Formula  Space group  System  Theory  Theoretical band gap [eV]
hafnium zirconium oxide (HfZr<sub>3</sub>O<sub>8</sub>)  Immm, #71  at the lattice parameters of HfTi<sub>3</sub>O<sub>8</sub>  r2SCAN  4.57
tungsten nitride (WN<sub>2</sub>)  Fd-3m, #227  [001] axis strained uniaxially by +4.5%  r2SCAN  0.77